Computed values

mTASK run on ZrPbPtS6 (P3m1) finished: electron effective mass m* = 0.67 mₑ
LAK run on CsCl-type MnZn finished: N(E) within ~0.2 eV of EF = 0.393 states/eV per atom, mean carrier speed at the Fermi energy = 8.211 10⁵ m/s, degree of spin polarisation around EF = -30.54 %, max. atomic spin moment ms = 4.006 Bohr magnetons [measured: Mn0.50Zn0.50 (alloy, β1, CsCl type, Pm-3m): ordered moment = 3.4 μB (for Mn, canted, total Mn moment, neutron diffraction)]
PBEsol run on ZrMg2GeN4 (#31) finished: enthalpy of formation = -1.0 eV/atom
r2SCAN run on CuBaGe (#187) finished: in-plane ρ0 × λ (⊥ c) = 12.42 10⁻¹⁶ Ω m²